* bond-breaking step HCO* → CH* + O* on oxygen-precovered molybdenum (110), 10.7 O nm⁻², 1.12 nm² surface supercell: optB88-vdW//rev-vdW-DF2 (remark: the same calculation in rev-vdW-DF2 missed its lab check on clean surfaces' barriers; the layer has a lower arrangement that the search missed; the barrier may be far too high, as the path may not begin at the reactant's lowest pose) energy barrier for the surface reaction from the adsorbed initial state 1.26 eV, activation energy of the reverse reaction from the separately adsorbed products 2.60 eV, ΔEa,app (covered − clean), with gas-phase reference states 1.49 eV
* ring-opening step cyclo[C(CH2CH3)(O)CHCHCHCH]* -> CH3CH2C(O)CHCHCHCH* on the Ru(0001) surface: RPBE//rev-vdW-DF2 energy barrier for the surface reaction from the adsorbed initial state 0.72 eV